Simulation summary

O5Ti2V in Cmcm, No. 63 was studied in r2SCAN+U, where its site magnetic moment (max.) equals 1.78 Bohr magnetons.